First-principles data

| compound | symmetry | system | theory | ¹⁷O A-tensor eigenvalue of smallest magnitude [MHz] | ¹⁷O principal hyperfine coupling constant (middle by magnitude) [MHz] | largest-magnitude principal value of the ¹⁷O hyperfine tensor [MHz] | core-polarization contribution to the ¹⁷O isotropic hyperfine coupling constant [MHz] |
|---|---|---|---|---|---|---|---|
| alpha-aluminium oxide | - | pair made of an O vacancy and N at the O position, charge 0, spin 1/2, about C1 symmetry, nucleus: O with 4 Al at 1.85 to 1.97 Å, 3.26 Å from the atom with the most spin | HSE06 | -11.3 | -11.3 | -20.2 | 2.03 |
| monoclinic hafnium dioxide | P21/c | pair made of N at the O position and Mg at the Hf position, charge +2, spin 1/2, on the O site with 3 Hf at a mean 2.08 Å, about C1 symmetry, nucleus: O with 1 N at 1.36 Å and 2 Hf at 2.15 to 2.26 Å, 1.36 Å from the atom with the most spin | HSE06 | 10.9 | 12.9 | -59.2 | 17.4 |
| quartz (silicon dioxide) | P3221 | Pt at an interstitial site, charge +1, spin 1/2, about C2 symmetry, nucleus: O with 2 Si at 1.61 to 1.63 Å, 2.67 Å from the atom with the most spin, mean of 2 alike | HSE06 | -18.6 | -18.6 | -27.8 | 1.91 |